DFT (r2SCAN) gives Ni6Pt4YLa (#71) a formation energy of -0.53 eV/atom. DD-PBE0 predicts that Mg5STe2Se2 (#8) has a computed band gap of 3.22 eV.